Computed values

| Formula | Space group | System | Functional | Remark | Result | observed |
|---|---|---|---|---|---|---|
| PtCo2Rh | - | thin (100)-oriented layer, about 7 Å thick, with aluminum in place of the outermost cobalt | hybrid DFT (HSE06) | - | DOS within ~0.2 eV of EF 0.400 states/eV per atom; DOS spin polarization near EF -7.01 %; maximum local spin moment 2.305 Bohr magnetons | - |
| HfNi3Ge2 | P63/mmc | (10-10) surface, 10.5 Å film | hybrid DFT (HSE06) | - | DOS within ~0.2 eV of EF 0.383 states/eV per atom | - |
| Sc2Pd2Sn | P4/mbm | - | rev-vdW-DF2 | - | DOS within ~0.2 eV of EF 0.535 states/eV per atom | - |
| RuV8 | I4/mmm | (101)-oriented surface, 11.2 Å thick layer | WC | - | DOS within ~0.2 eV of EF 1.238 states/eV per atom | - |
| GaAgSc | Immm | (100)-oriented surface, 6.7 Å thick layer | DFT (r2SCAN) | - | DOS within ~0.2 eV of EF 0.922 states/eV per atom | - |
| Sn2Ni3Au2 | R-3m | - | hybrid DFT (HSE06) | - | DOS within ~0.2 eV of EF 0.337 states/eV per atom | - |
| YZn3 | - | (001) film, about 10 Å thick, with Cd for the outermost Zn | hybrid DFT (HSE06) | doubtful | DOS within ~0.2 eV of EF 0.416 states/eV per atom | - |
| CsCl-type NpAs | Pm-3m | - | DFT-PBEsol | - | DOS within ~0.2 eV of EF 2.256 states/eV per atom; mean Fermi velocity ⟨vF⟩ 1.350 10⁵ m/s; DOS spin polarization near EF 90.59 %; maximum local spin moment 3.755 Bohr magnetons | NpAs (NaCl type, Fm-3m): ordered moment = 2.5 μB (for Np) |